gallium monoarsenide, Cr substituting for Ga (Cr_Ga), spin-polarized, total moment 3 μB at charge state 0 and 4 μB at charge state -1; hybrid DFT (HSE06) (remark: such barriers missed their lab check, and real ones can be far lower); Marcus activation energy for electron capture by the defect in charge state 0 0.60 eV; Marcus barrier height for hole trapping at the defect with charge -1 0.38 eV
monoclinic hafnium dioxide (P2_1/c), Sr substituting for Hf (Sr_Hf), spin-polarized, total moment 0 μB at charge state 0 and 1 μB at charge state -1, not the lowest-energy structure but a metastable one at charge state -1; DFT (r2SCAN) (remark: one charge is never the lowest (negative U); the carrier changes its orbital on the way; one vibration describes it poorly; the host also self-traps holes; from an extrapolated curve; such barriers missed their lab check, and real ones can be far lower); Marcus barrier height for hole trapping at the defect with charge -1 0.67 eV
α-Al2O3 (R-3c), Sb on Al's site, net spin 0 μB at charge +2 and 1 μB at charge +1; HISS (remark: one charge is never the lowest (negative U); such barriers missed their lab check, and real ones can be far lower); Marcus activation energy for electron capture by the defect in charge state +2 0.53 eV; classical h⁺ capture barrier (CCD curve crossing, q_initial = +1) 1.69 eV; Marcus barrier height for hole trapping at the defect with charge +1 1.14 eV
gallium mononitride, Ge substituting for N (Ge_N), spin-polarized, total moment 3 μB at charge state +2 and 2 μB at charge state +1, not the lowest-energy structure but a metastable one at charge state +1; HISS (remark: such barriers missed their lab check, and real ones can be far lower); Marcus activation energy for electron capture by the defect in charge state +2 2.14 eV; classical h⁺ capture barrier (CCD curve crossing, q_initial = +1) 0.16 eV; Marcus barrier height for hole trapping at the defect with charge +1 0.12 eV
elemental silicon, substitutional Mn atom (Mn_Si), spin-polarized, total moment 3 μB at charge state 0 and 4 μB at charge state -1; DFT (r2SCAN) (remark: may be a broken-symmetry spin state; the carrier changes its orbital on the way; other motions may carry the capture; such barriers missed their lab check, and real ones can be far lower); Marcus barrier height for hole trapping at the defect with charge -1 0.67 eV
wurtzite ZnO (P63mc), Pd on Zn's site, net spin 2 μB at charge +2 and 3 μB at charge +1; hybrid DFT (HSE06) (remark: a lower electronic state was found; one vibration describes it poorly; from an extrapolated curve; such barriers missed their lab check, and real ones can be far lower); Marcus activation energy for electron capture by the defect in charge state +2 0.12 eV; Marcus barrier height for hole trapping at the defect with charge +1 0.35 eV
sinoite (disilicon dinitride oxide), vacancy on the Si sublattice (V_Si), spin-polarized, total moment 0 μB at charge state -2 and 1 μB at charge state -3, not the lowest-energy structure but a metastable one at charge state -3; hybrid DFT (HSE06) (remark: a lower electronic state was found; other motions may carry the capture; the carrier changes its orbital on the way; one vibration describes it poorly; such barriers missed their lab check, and real ones can be far lower); Marcus barrier height for hole trapping at the defect with charge -3 0.08 eV
4H-carborundum, interstitial Fe (Fe_i), spin-polarized, total moment 3 μB at charge state +1 and 2 μB at charge state 0, not the lowest-energy structure but a metastable one at charge state +1; DFT (r2SCAN) (remark: the carrier changes its orbital on the way; such barriers missed their lab check, and real ones can be far lower); Marcus activation energy for electron capture by the defect in charge state +1 1.11 eV; Marcus barrier height for hole trapping at the defect with charge 0 0.39 eV